Calculated properties

gaseous SiHMeCl2 (name: dichloro(methyl)silane) was studied in G0W0@ωB97X-D3(BJ)//ωB97X-D3(BJ) (remark: not checked against measurements), where its IE of occupied level 8, numbered from the top with degenerate levels merged equals 23.3 eV, its IE of occupied level 9, numbered from the top with degenerate levels merged equals 25.2 eV and its IE of occupied level 10, numbered from the top with degenerate levels merged equals 25.9 eV. gaseous InMe2(NC4H8) (name: dimethyl(pyrrolidino)indium) was studied in G0W0@ωB97X-D3(BJ)//ωB97X-D3(BJ) (remark: not checked against measurements), where its IE of occupied level 8, numbered from the top with degenerate levels merged equals 13.7 eV, its IE of occupied level 9, numbered from the top with degenerate levels merged equals 14.5 eV, its IE of occupied level 10, numbered from the top with degenerate levels merged equals 15.6 eV, its IE of occupied level 11, numbered from the top with degenerate levels merged equals 16.3 eV, its IE of occupied level 12, numbered from the top with degenerate levels merged equals 18.6 eV and its IE of occupied level 13, numbered from the top with degenerate levels merged equals 18.8 eV.